DFT results

Within DFT-PBE, TiCrSe2 (P-3m1, No. 164) (on the lattice of TiCrS2) (remark: doubtful) is found to have a density of electronic states g(E) within roughly 0.2 eV on either side of the Fermi level of 0.749 states/eV per atom.